crystal & symmetry & case & theory & remark & result & experiment \\
\hline
VMoRu & P4/nmm & (100) surface, 4.5 Å film & r2SCAN & doubtful & mean distance to the nearest neighbour 2.476 Å; distance between the film's outermost nuclei 2.906 Å; shortest distance between two atoms 2.393 Å & - \\
monoclinic K$_{2}$TeBr$_{4}$I$_{2}$ & C2/m & - & DD-PBE0 & - & calculated widest gap near the Fermi level 3.085 eV; calculated gap between filled and empty levels 3.085 eV & - \\
orthorhombic La$_{2}$Au & Pnma & (001) surface, 18.8-Å-thick slab & WC & doubtful: it includes the strain energy of another functional's geometry & surface energy 1.08 J/m2 & - \\
LiAlH4 & I41/a & (001) surface, 7.8 Å film & HSE06 & - & electron affinity 1.84 eV & - \\
LaVO4 & P21/c & Nb substituting for V, 1 in 4 & GAM & - & substitution energy -0.43 eV & - \\
ZrPdSi & Pnma & In substituting for Pd, 1 in 8 & PBEsol & - & substitution energy 2.41 eV & - \\
monoclinic Mg$_{2}$Y$_{6}$C & C2/m & (110) surface, 11.4-Å-thick slab & v2-sregTM & - & density of states within about 0.2 eV of the Fermi level 1.624 states/eV per atom & - \\
Cu8SiGe & P4/m & - & HSE06 & - & formation energy -0.04 eV/atom & - \\
tetragonal CaPdRhGe$_{2}$ & I$\bar{4}$m2 & Ca$_\text{i}^{×}$ defect, calculated in a cell of 25 atoms & HSE06 & - & density of states within about 0.4 eV of the Fermi level 0.328 states/eV per atom & - \\
orthorhombic TaNiP & Pnma & (100) surface, 12.1-Å-thick slab & HSE06 & - & work function 5.04 eV & - \\
trigonal As$_{2}$Se$_{3}$ & P$\bar{3}$m1 & - & evGW0@PBEsol & - & calculated band gap 0.75 eV & As2Se3 (phase not stated): optical gap = 1.78 eV (single crystal, 298 K, photon energy where absorption coefficient is 100 cm-1) \\
triclinic K$_{3}$TcC$_{4}$N$_{4}$O$_{2}$ & P$\bar{1}$ & V$_\text{K}^{×}$ defect (4-fold site), 28-atom host supercell, chemical potentials taken from the elemental phases & LDA & doubtful: it includes the strain energy of another functional's geometry & formation energy 4.93 eV & - \\
monoclinic ordered Ta$_{1.75}$Nb$_{0.25}$C & Pm & - & PBEsol & - & bulk modulus 271 GPa & - \\
tetragonal Hf$_{4}$Pd & I4/mmm & - & r2SCAN & - & lattice constant a 3.201 Å; lattice constant c 20.05 Å; density 13.26 g/cm³; mean distance to the nearest neighbour 2.955 Å; shortest distance between two atoms 2.871 Å & - \\
monoclinic Sr$_{2}$ZnIn$_{2}$ & C2/m & V$_\text{In}^{×}$ defect (next to 2 Zn), calculated in a cell of 30 atoms & BEEF-vdW & - & density of states within about 0.4 eV of the Fermi level 0.690 states/eV per atom & - \\
pyrite-type SnO2 & Pa-3 & P substituting for Sn, 1 in 8 & HSE06 & - & calculated widest gap near the Fermi level 1.868 eV; calculated gap between filled and empty levels 0.000 eV & undoped SnO2 (rutile, P42/mnm): band gap = 3.7 eV \\
tetragonal BiNbO$_{4}$ & I4$_{1}$/a & (001) surface, 8.4-Å-thick slab & r2SCAN+rVV10 & - & ionization potential 7.20 eV & - \\
HfNi4Ga3 & P4/mmm & - & r2SCAN & - & density of states within about 0.4 eV of the Fermi level 0.498 states/eV per atom & - \\
rhombohedral ZrNb$_{3}$C$_{4}$ & R$\bar{3}$m & Zr$_\text{Nb}^{×}$ defect (site 1 of 2), calculated in a cell of 32 atoms & MS2 & - & density of states within about 0.4 eV of the Fermi level 0.316 states/eV per atom & - \\
trigonal Pb$_{6}$Se$_{5}$Te & P$\bar{3}$m1 & - & vdW-DF-C09 & doubtful: it includes the strain energy of another functional's geometry & formation energy -0.57 eV/atom & - \\
triclinic ZnIn$_{3}$AsSe$_{4}$ & P1 & Cd$_\text{In}$ defect (site 2 of 3), 1/12 substitution & vdW-DF-cx & doubtful: it includes the strain energy of another functional's geometry & substitution energy 1.04 eV & - \\
rhombohedral TaCoNiSi$_{3}$ & R3m & (11$\bar{2}$0) surface, 3.9-Å-thick slab & SOGGA & - & work function 4.48 eV & - \\
trigonal Ti$_{3}$Ta$_{4}$NbC$_{4}$ & P3m1 & - & r2SCAN & - & lattice constant a 3.092 Å; lattice constant c 19.73 Å & - \\
Ti3AlN2 & P63/mmc & Mn substituting for Ti (6-fold site), 1 in 24 & r2SCAN & - & density of states within about 0.4 eV of the Fermi level 0.444 states/eV per atom; spin polarisation near the Fermi level 0.76 %; net spin moment of the cell 3.017 μB; largest spin moment on one atom 3.722 μB & - \\
trigonal CaAg$_{2}$S$_{2}$ & P$\bar{3}$m1 & (10$\bar{1}$1) surface, 9.5-Å-thick slab & PBEsol & - & electron affinity 3.60 eV & - \\
triclinic MoSCl$_{3}$ & P$\bar{1}$ & As$_\text{S}$ defect, 1/8 substitution & r2SCAN+D3(BJ) & - & lattice constant a 6.432 Å; lattice constant b 8.743 Å; lattice constant c 9.563 Å; mean distance from the doped site to its nearest neighbour 2.197 Å; change in volume per atom 0.796 % & - \\
cubic ordered Mg$_{0.75}$Zn$_{0.25}$O & P$\bar{4}$3m & - & DD-r2SCANH & - & calculated widest gap near the Fermi level 5.950 eV; calculated gap between filled and empty levels 5.950 eV & - \\
orthorhombic SrMg$_{2}$O$_{3}$ & Immm & (100) surface, 6.7-Å-thick slab & r2SCAN & - & surface energy 1.44 J/m2 & - \\
wurtzite-derived BeSiN$_{2}$ & - & vanadium on the Si site, 1/8 substitution & HSE06 & - & substitution energy 1.72 eV & - \\
Ba2AgIn7 & C222 & - & PBEsol & - & density of states within about 0.4 eV of the Fermi level 0.375 states/eV per atom & - \\
tetragonal La$_{3}$Zn$_{2}$Ga & P4/mmm & - & HISS & - & density of states within about 0.4 eV of the Fermi level 0.747 states/eV per atom & - \\
B1 YP & - & S$_\text{P}$ defect, 1/16 substitution & LDA & doubtful: it includes the strain energy of another functional's geometry & substitution energy -2.00 eV & - \\